Calculated properties

alpha-SeTi2, (100)-oriented surface
functional: r2SCAN+rVV10
electron work function: 3.99 eV

MgTi2O4 in Cmcm, (130) surface
functional: DFT (r2SCAN)
electron work function: 1.97 eV

Al3FeTa2 in P6_3/mmc, (10-10)-oriented surface
functional: DFT (r2SCAN)
electron work function: 4.20 eV

C3Er2Mo2 in C2/m, (20-1)-oriented surface
functional: DFT (r2SCAN)
electron work function: 2.65 eV

Nb2Te in C2/m, (001)-oriented surface
functional: r2SCAN+D4
electron work function: 3.74 eV

PtUZn in Pnma, (100)-oriented surface
functional: DFT (r2SCAN)
electron work function: 2.69 eV

Hf2ZrC2 in R-3m, (0001) surface
functional: DFT (r2SCAN)
electron work function: 4.74 eV

B2OsSc in Pnma, (201)-oriented surface
functional: DFT (r2SCAN)
electron work function: 4.02 eV

ZrPdGa2 in Cmcm, (041) surface
functional: DFT (r2SCAN)
electron work function: 4.15 eV

Sr2NiGe3 in Fmmm, (111) surface, another cut, no spin
functional: DFT-PBEsol
electron work function: 3.49 eV

PbPd5Sb in P4/mmm, (102)-oriented surface
functional: DFT (r2SCAN)
electron work function: 4.43 eV

AgCd3Sc4 in P4/mmm, (103)-oriented surface
functional: DFT (r2SCAN)
electron work function: 3.74 eV